DFT results

HSE06 on r²SCAN+rVV10 geometries predicts that a t-HfO2 (110) slab in vacuum (P42/nmc, 4 cation layers) (indexed in a 3.6 × 3.6 × 5.2 Å basis, double-sided H2O adsorption, 2 per side per 26 Å² cell) (remark: this method missed its lab check; sensitive to the arrangement of H; the k-mesh can miss a band edge) has an ionisation energy (from the bulk band edge, mean of both faces) of 6.53 eV. HSE06 on r²SCAN+rVV10 geometries gives a freestanding (110)-oriented Hf0.5Zr0.5O2 thin film 8 cation layers thick, cut from the ferroelectric orthorhombic Pca2_1 phase (polarization along c, alternating Hf/Zr cation planes, biaxially strained by +1.5%, bare surfaces) (remark: this method missed its lab check; the k-mesh can miss a band edge) an ionisation energy (from the bulk band edge, mean of both faces) of 6.83 eV. one-shot HSE06 on r²SCAN+rVV10 orbitals and geometries gives a free-standing cubic (P-43m) ZrO2(111) slab with 2 cation layers (clean surface) (remark: not checked against measurements; the film left that phase as it relaxed, and what it became depends on the search; the k-mesh can miss a band edge) an ionisation energy (mean of both faces) of 7.89 eV, an electron affinity (mean of both faces) of 2.29 eV and a calculated band gap (counting any surface states) of 5.6 eV.